| compound | system | theory | remark | result |
|---|---|---|---|---|
| α-cristobalite SiO2(101) surface with 4.9 single silanol groups/nm² | reaction O-H* + SiHMe3 → O-SiMe3* + H2 (first ligand exchange), 1.63 nm² cell | transition-state theory on HSE06-D3(BJ)//r2SCAN+rVV10 with a ωB97M-V cluster correction | r2SCAN+rVV10 missed its lab check on barriers | log10(r/s⁻¹) per free site from the gas at 1 Torr and 100 °C -16.0; log10(r/s⁻¹) per free site from the gas at 1 Torr and 200 °C -12.4; log10(r/s⁻¹) per free site from the gas at 1 Torr and 300 °C -10.0; log10(r/s⁻¹) per free site from the gas at 1 Torr and 400 °C -8.3; log10 k for the surface reaction of the adsorbed reactant (k in s⁻¹, 100 °C) -10.5; log10 k for the surface reaction of the adsorbed reactant (k in s⁻¹, 200 °C) -5.8 |
| SnF4(001) surface | ligand transfer F* + BCl3 → Cl* + BFCl2, which hands Cl to a top Sn atom (originally bonded to 6 F; already with 2 Cl in place of as many F), 1.65 nm² cell | transition-state theory on ωB97M-V//r2SCAN+rVV10 | r2SCAN+rVV10 missed its lab check on barriers | log10(rate/s⁻¹) per free site, from the gas at 1 Torr and 150 °C -3.7; log10(rate/s⁻¹) per free site, from the gas at 1 Torr and 250 °C -2.9; log10(rate/s⁻¹) per free site, from the gas at 1 Torr and 350 °C -2.3; log10 k (k in s⁻¹) at 150 °C, starting from the adsorbed state 3.9; log10 k (k in s⁻¹) at 250 °C, starting from the adsorbed state 5.2; log10 k (k in s⁻¹) at 350 °C, starting from the adsorbed state 6.1 |
| slab of Si(110) whose top-layer atoms are each capped with one F | etch step F2(g) → F (on a further Si) + F (on the site's neighbour Si), with the surface's Si-Si parted (the first reaction of F2 near the Si-Si chain bond of (*Si)(*SiF)2SiF), 1.25 nm² cell | transition-state theory on r2SCAN+rVV10 | this method missed its lab check on barriers; a lower path may exist; another bond may react more easily | log10(r/s⁻¹) for barrier crossing per vacant site from the gas at 1 Torr and 25 °C 3.4; log10(r/s⁻¹) for barrier crossing per vacant site from the gas at 1 Torr and 250 °C 3.5; log10(r/s⁻¹) for barrier crossing per vacant site from the gas at 1 Torr and 600 °C 3.8; log₁₀ of the surface reaction rate constant k (s⁻¹) from the adsorbed state at 25 °C 10.2; log₁₀ of the surface reaction rate constant k (s⁻¹) from the adsorbed state at 250 °C 11.1 |
| 5-fold site on the GaF3(01-12) surface | ligand transfer F* + SiCl3(CH3) → Cl* + SiFCl2(CH3), which hands Cl to a top Ga atom (originally bonded to 5 F), 2.01 nm² cell | transition-state theory on RPBE//r2SCAN+rVV10 | r2SCAN+rVV10 missed its lab check on barriers | log10(rate/s⁻¹) per free site, from the gas at 1 Torr and 150 °C -11.6; log10(rate/s⁻¹) per free site, from the gas at 1 Torr and 250 °C -9.4; log10(rate/s⁻¹) per free site, from the gas at 1 Torr and 350 °C -7.9 |
| bare W(110) | etch step CH3F(g) → CH3 (on 3 W) + F (on 1 W) (CH3F breaking its C-F bond), 1.13 nm² cell | transition-state theory on RPBE//r2SCAN+rVV10 | not checked against measurements; its electronic state is in doubt | log10(rate/s⁻¹) per free site, from the gas at 1 Torr and 25 °C -10.7; log10(rate/s⁻¹) per free site, from the gas at 1 Torr and 250 °C -4.5; log10(rate/s⁻¹) per free site, from the gas at 1 Torr and 600 °C -0.9 |
| Si0.5Ge0.5(100)-2×1 capped with one Cl per dimer atom | etch step (*Ge)SiCl3 + Cl(g) → *Ge• + SiCl4(g) (Cl• breaking the last Si-Ge back bond, from the Si side; once the site has reacted with 2 Cl2), at a site where one Si atom starts bonded to Cl at 2.07, Cl at 2.07, Cl at 2.09, Cl at 2.68, Ge at 2.55 Å, 1.22 nm² cell | transition-state theory on HSE06-D3(BJ)//r2SCAN+rVV10 | this method missed its lab check on barriers; includes the strain of a crowded layer; one random arrangement of the alloy; semilocal DFT tends to lower or remove radicals' barriers; without the halogen atom's spin-orbit coupling | log10(rate/s⁻¹) per free site, from the gas at 1 Torr and 25 °C 0.1; log10(rate/s⁻¹) per free site, from the gas at 1 Torr and 250 °C 1.9; log10(rate/s⁻¹) per free site, from the gas at 1 Torr and 600 °C 2.9 |
| H-terminated Ge(100)-(2×1) (one H per dimer atom) | etch step (*Ge)2(*GeH)GeBr + H2O(g) → (*Ge)2GeBr(OH) + *GeH2 (H2O breaking the Ge-Ge dimer bond), 1.28 nm² cell | transition-state theory on rev-vdW-DF2//r2SCAN+rVV10 | r2SCAN+rVV10 missed its lab check on barriers | log10(r/s⁻¹) for barrier crossing per vacant site from the gas at 1 Torr and 25 °C -13.9; log10(r/s⁻¹) for barrier crossing per vacant site from the gas at 1 Torr and 250 °C -6.9; log10(r/s⁻¹) for barrier crossing per vacant site from the gas at 1 Torr and 600 °C -3.0; log₁₀ of the surface reaction rate constant k (s⁻¹) from the adsorbed state at 25 °C -8.3; log₁₀ of the surface reaction rate constant k (s⁻¹) from the adsorbed state at 250 °C 0.2 |
| clean Ge(001)-(2×1) | reaction SbH3(g) → SbH2* + H* (dissociative adsorption; SbH2 goes to the Ge atom and H to the Sn atom) at the two atoms of one dimer (bare Ge and bare Sn), 2.56 nm² cell | transition-state theory on r2SCAN+rVV10 | this method missed its lab check on barriers; a barrierless path may exist; a lower path may exist | log10(rate/s⁻¹) per free site from the gas at 1 Torr, 300 °C 2.8; log10(rate/s⁻¹) per free site from the gas at 1 Torr, 400 °C 2.7; log10(rate/s⁻¹) per free site from the gas at 1 Torr, 500 °C 2.7; log10 k (s⁻¹) for barrier crossing from the adsorbed state, 300 °C 6.2; log10 k (s⁻¹) for barrier crossing from the adsorbed state, 400 °C 7.1; log10 k (s⁻¹) for barrier crossing from the adsorbed state, 500 °C 7.8 |
| β-Si3N4(0001) with a NH2 coverage of 6.0 nm⁻² and a NH coverage of 6.0 nm⁻² | etch step (*N)2(*NH)SiF + HF(g) → (*N)(*NH)SiF2 + *NH (HF breaking the Si-N back bond (to *N)), 1.50 nm² cell | transition-state theory on rev-vdW-DF2//r2SCAN+rVV10 | r2SCAN+rVV10 missed its lab check on barriers | log10(rate/s⁻¹) per free site, from the gas at 1 Torr and 250 °C -4.4; log10(rate/s⁻¹) per free site, from the gas at 1 Torr and 600 °C -1.9; log10 k (k in s⁻¹) at 25 °C, starting from the adsorbed state -11.2; log10 k (k in s⁻¹) at 250 °C, starting from the adsorbed state -1.2; log10 k (k in s⁻¹) at 600 °C, starting from the adsorbed state 4.1 |
| (2×1)-reconstructed diamond(100) surface, each dimer carbon bonded to a single H | etch step (*C)2(*CH)CH + HCl(g) → (*C)2(*CH)CCl + H2(g) (HCl replacing H), 1.01 nm² cell | transition-state theory on RPBE//r2SCAN+rVV10 | r2SCAN+rVV10 missed its lab check on barriers | log10(r/s⁻¹) for barrier crossing per vacant site from the gas at 1 Torr and 25 °C -48.2; log10(r/s⁻¹) for barrier crossing per vacant site from the gas at 1 Torr and 250 °C -25.6; log10(r/s⁻¹) for barrier crossing per vacant site from the gas at 1 Torr and 600 °C -13.3 |
| otherwise H-covered 4H-SiC(0001) | reaction H(g) + Cl* → HCl(g) (abstraction by a radical) at a surface Si atom, a neighbouring Si bears H, 0.98 nm² cell | transition-state theory on ωB97M-V//r2SCAN+rVV10 | r2SCAN+rVV10 missed its lab check on barriers | log10(rate/s⁻¹) per free site from the gas at 1 Torr, 1100 °C 2.5; log10(rate/s⁻¹) per free site from the gas at 1 Torr, 1350 °C 3.0; log10(rate/s⁻¹) per free site from the gas at 1 Torr, 1600 °C 3.4 |
| bare (110)-oriented rutile GeO2 surface | etch step NF3(g) → F (on 1 Ge) + NF2 (on 1 O) (NF3 breaking its N-F bond), 1.07 nm² cell | transition-state theory on r2SCAN+rVV10 | not checked against measurements; sensitive to the slab's thickness | log10(r/s⁻¹) for barrier crossing per vacant site from the gas at 1 Torr and 25 °C 2.9; log10(r/s⁻¹) for barrier crossing per vacant site from the gas at 1 Torr and 250 °C 2.2; log10(r/s⁻¹) for barrier crossing per vacant site from the gas at 1 Torr and 600 °C 2.0; log₁₀ of the surface reaction rate constant k (s⁻¹) from the adsorbed state at 25 °C 7.0; log₁₀ of the surface reaction rate constant k (s⁻¹) from the adsorbed state at 250 °C 9.1; log₁₀ of the surface reaction rate constant k (s⁻¹) from the adsorbed state at 600 °C 10.1 |
| amorphous HfO2 with 6.7 OH per nm² | reaction O-Zr(C5H5)(NMe2)2* + H2O → O-Zr(C5H5)(NMe2)(OH)* + HNMe2 (co-reactant's ligand exchange; following O-H* + ZrCp(NMe2)3 → O-Zr(C5H5)(NMe2)2* + HNMe2; the grafted Zr is bonded to one O and one OH of the surface), 1.19 nm² cell | transition-state theory on rev-vdW-DF2//r2SCAN+rVV10 | r2SCAN+rVV10 missed its lab check on barriers; one patch of a glass that a learned potential made | log10(r/s⁻¹) per free site from the gas at 1 Torr and 100 °C 4.5; log10(r/s⁻¹) per free site from the gas at 1 Torr and 200 °C 3.9; log10(r/s⁻¹) per free site from the gas at 1 Torr and 300 °C 3.5; log10(r/s⁻¹) per free site from the gas at 1 Torr and 400 °C 3.2; log10 k for the surface reaction of the adsorbed reactant (k in s⁻¹, 100 °C) 5.4; log10 k for the surface reaction of the adsorbed reactant (k in s⁻¹, 200 °C) 6.7 |
| bare amorphous Al2O3 | etch step Cl2(g) → Cl (on 1 Al) + Cl (on 1 O), with the surface's Al-O formed (Cl2 breaking its Cl-Cl bond), 1.11 nm² cell | transition-state theory on rev-vdW-DF2//r2SCAN+rVV10 | not checked against measurements; one patch of a glass that a learned potential made | log10(r/s⁻¹) for barrier crossing per vacant site from the gas at 1 Torr and 250 °C 1.6; log10(r/s⁻¹) for barrier crossing per vacant site from the gas at 1 Torr and 600 °C 1.9; log₁₀ of the surface reaction rate constant k (s⁻¹) from the adsorbed state at 25 °C 1.2; log₁₀ of the surface reaction rate constant k (s⁻¹) from the adsorbed state at 250 °C 6.0; log₁₀ of the surface reaction rate constant k (s⁻¹) from the adsorbed state at 600 °C 8.5 |
| fluorine-terminated m-ZrO2(-111) with a F surface density of 18.0 nm⁻² | ligand transfer F* + AlCl(CH3)2 → Cl* + AlF(CH3)2, which hands Cl to a top Zr atom (originally bonded to 5 F and 3 O; already with 2 Cl in place of as many F), 1.33 nm² cell | transition-state theory on rev-vdW-DF2//r2SCAN+rVV10 | r2SCAN+rVV10 missed its lab check on barriers; the products lie above the transition state; the starting surface has a lower form; the surface is metastable, as it has a lower form | log10(rate/s⁻¹) per free site, from the gas at 1 Torr and 150 °C 2.9; log10(rate/s⁻¹) per free site, from the gas at 1 Torr and 250 °C 2.2; log10(rate/s⁻¹) per free site, from the gas at 1 Torr and 350 °C 1.7; log10 k (k in s⁻¹) at 150 °C, starting from the adsorbed state 3.0; log10 k (k in s⁻¹) at 250 °C, starting from the adsorbed state 4.7; log10 k (k in s⁻¹) at 350 °C, starting from the adsorbed state 5.9 |
| clean GaAs (110) | reaction PH3(g) → PH2* + H* (dissociative adsorption; PH2 goes to the Al atom and H to the As atom) at two bonded surface atoms (bare Al and bare As), 1.35 nm² cell | transition-state theory on r2SCAN+rVV10 | this method missed its lab check on barriers | log10(rate/s⁻¹) per free site from the gas at 1 Torr, 400 °C -0.3; log10(rate/s⁻¹) per free site from the gas at 1 Torr, 550 °C 0.3; log10(rate/s⁻¹) per free site from the gas at 1 Torr, 700 °C 0.7; log10 k (s⁻¹) for barrier crossing from the adsorbed state, 400 °C 3.0; log10 k (s⁻¹) for barrier crossing from the adsorbed state, 550 °C 4.8; log10 k (s⁻¹) for barrier crossing from the adsorbed state, 700 °C 6.0 |
| LiF(100) surface | ligand transfer F* + SiCl3(CH3) → Cl* + SiFCl2(CH3), which hands Cl to a top Li atom (originally bonded to 5 F), 1.18 nm² cell | transition-state theory on ωB97M-V//r2SCAN+rVV10 | r2SCAN+rVV10 missed its lab check on barriers; a lower path may exist; the products lie above the transition state | log10(rate/s⁻¹) per free site, from the gas at 1 Torr and 150 °C -6.0; log10(rate/s⁻¹) per free site, from the gas at 1 Torr and 250 °C -4.6; log10(rate/s⁻¹) per free site, from the gas at 1 Torr and 350 °C -3.7; log10 k (k in s⁻¹) at 150 °C, starting from the adsorbed state 1.4; log10 k (k in s⁻¹) at 250 °C, starting from the adsorbed state 3.5; log10 k (k in s⁻¹) at 350 °C, starting from the adsorbed state 4.9 |
| otherwise adsorbate-free InSb(110) surface | reaction H2(g) + Cl* → H* + HCl(g) (exchange with a surface group; the molecule's H atom bonds to the surface group's Cl atom, and the rest of the molecule stays on the surface) at a surface In atom, a neighbouring Sb bears H, 1.80 nm² cell | transition-state theory on ωB97M-V//r2SCAN+rVV10 | not checked against measurements; the products lie above the transition state | log10(rate/s⁻¹) per free site from the gas at 1 Torr, 300 °C -3.5; log10(rate/s⁻¹) per free site from the gas at 1 Torr, 400 °C -2.4; log10(rate/s⁻¹) per free site from the gas at 1 Torr, 500 °C -1.5 |
| non-crystalline HfF4 | ligand transfer F* + BBr3 → Br* + BFBr2, which hands Br to a top Hf atom (originally bonded to 6 F), 1.39 nm² cell | transition-state theory on RPBE//r2SCAN+rVV10 | r2SCAN+rVV10 missed its lab check on barriers; one site of one small amorphous model | log10(rate/s⁻¹) per free site, from the gas at 1 Torr and 150 °C -8.1; log10(rate/s⁻¹) per free site, from the gas at 1 Torr and 250 °C -6.5; log10(rate/s⁻¹) per free site, from the gas at 1 Torr and 350 °C -5.4 |
| β-ZrF4(-111) | ligand transfer F* + SiCl2(CH3)2 → Cl* + SiFCl(CH3)2, which hands Cl to a top Zr atom (originally bonded to 6 F), 1.80 nm² cell | transition-state theory on RPBE//r2SCAN+rVV10 | r2SCAN+rVV10 missed its lab check on barriers; the barrier may be largely the molecule's release from another site | log10(rate/s⁻¹) per free site, from the gas at 1 Torr and 150 °C -15.1; log10(rate/s⁻¹) per free site, from the gas at 1 Torr and 250 °C -12.2; log10(rate/s⁻¹) per free site, from the gas at 1 Torr and 350 °C -10.2 |
| hydroxylated anatase TiO2(001), OH_t density = 4.7 nm⁻² (t = terminal) | reaction OH* + EtOH → OEt* + H2O (surface group's replacement), 1.28 nm² cell | transition-state theory on HSE06-D3(BJ)//r2SCAN+rVV10 | not checked against measurements; the products lie above the transition state | log10(rate/s⁻¹) per free site from the gas at 1 Torr, 100 °C 4.5; log10(rate/s⁻¹) per free site from the gas at 1 Torr, 200 °C 3.7; log10(rate/s⁻¹) per free site from the gas at 1 Torr, 300 °C 3.2; log10(rate/s⁻¹) per free site from the gas at 1 Torr, 400 °C 2.9; log10 k (s⁻¹) for barrier crossing from the adsorbed state, 100 °C 6.2; log10 k (s⁻¹) for barrier crossing from the adsorbed state, 200 °C 7.5 |
| amorphous InGaZnO4 with 6.9 OH per nm² | reaction O-H* + ZnMe2 → O-ZnMe* + CH4 (first ligand exchange), 1.16 nm² cell | transition-state theory on HSE06-D3(BJ)//r2SCAN+rVV10 | r2SCAN+rVV10 missed its lab check on barriers; one patch of a glass that a learned potential made | log10(r/s⁻¹) per free site from the gas at 1 Torr and 300 °C 4.4; log10(r/s⁻¹) per free site from the gas at 1 Torr and 400 °C 3.9; log10 k for the surface reaction of the adsorbed reactant (k in s⁻¹, 100 °C) 5.5; log10 k for the surface reaction of the adsorbed reactant (k in s⁻¹, 200 °C) 7.0; log10 k for the surface reaction of the adsorbed reactant (k in s⁻¹, 300 °C) 8.0; log10 k for the surface reaction of the adsorbed reactant (k in s⁻¹, 400 °C) 8.7 |
| amorphous Si2N2O with NH2, OH and NH surface densities of 1.7, 3.4 and 3.4 nm⁻², respectively | etch step (*O)2Si(OH)2 + H2O(g) → (*O)Si(OH)3 + *OH (H2O breaking the Si-O back bond, with a neighbouring group of the surface as the proton's relay; once the site has reacted with 1 H2O), at the Si that starts bonded to O at 1.60, O at 1.63, O at 1.63 and O at 1.63 Å, whose 1.63 Å bond breaks, 1.18 nm² cell | transition-state theory on rev-vdW-DF2//r2SCAN+rVV10 | r2SCAN+rVV10 missed its lab check on barriers; its edge-sharing tetrahedra may be unusually reactive; one patch of a glass that a learned potential made; one site of one small amorphous model; the surface is metastable, as it has a lower form | log10(r/s⁻¹) for barrier crossing per vacant site from the gas at 1 Torr and 250 °C -0.7; log10(r/s⁻¹) for barrier crossing per vacant site from the gas at 1 Torr and 600 °C 0.4; log₁₀ of the surface reaction rate constant k (s⁻¹) from the adsorbed state at 25 °C -3.3; log₁₀ of the surface reaction rate constant k (s⁻¹) from the adsorbed state at 250 °C 3.6; log₁₀ of the surface reaction rate constant k (s⁻¹) from the adsorbed state at 600 °C 7.3 |
| clean GaAs (110) | reaction H2S(g) → SH* + H* (dissociative adsorption; SH goes to the Ga atom and H to the As atom) at two top atoms that face each other across a trough (bare Ga and bare As), 1.35 nm² cell | transition-state theory on r2SCAN+rVV10 | this method missed its lab check on barriers | log10(rate/s⁻¹) per free site from the gas at 1 Torr, 700 °C 4.7; log10 k (s⁻¹) for barrier crossing from the adsorbed state, 400 °C 10.7; log10 k (s⁻¹) for barrier crossing from the adsorbed state, 550 °C 11.0; log10 k (s⁻¹) for barrier crossing from the adsorbed state, 700 °C 11.3 |
| CuCl(110) | ligand transfer Cl* + HCOOH → HCOO* + HCl, which hands HCOO to a top Cu atom (originally bonded to 3 Cl), 1.60 nm² cell | transition-state theory on r2SCAN+rVV10 | this method missed its lab check on barriers; a lower path may exist; the whole slab distorted, so it may not be the real surface | log10(rate/s⁻¹) per free site, from the gas at 1 Torr and 150 °C -5.1; log10(rate/s⁻¹) per free site, from the gas at 1 Torr and 250 °C -3.9; log10(rate/s⁻¹) per free site, from the gas at 1 Torr and 350 °C -3.1; log10 k (k in s⁻¹) at 150 °C, starting from the adsorbed state -1.3; log10 k (k in s⁻¹) at 250 °C, starting from the adsorbed state 1.3; log10 k (k in s⁻¹) at 350 °C, starting from the adsorbed state 3.0 |